r²SCAN+rVV10 gives one Si atom on unsupported pristine single-layer graphene (as landed) a harmonic wavenumber ν̃ of the highest-frequency guest mode (rigid membrane) of 175 cm^-1 and a wavenumber of the guest's 2nd highest vibration in the harmonic approximation (sheet immobilised) of 114 cm^-1.